Simulation summary

4H-SiC, started as P63mc; GFN1-xTB (tight binding); relative total energy (P3m1 phase taken as zero): -658.2 meV atom⁻¹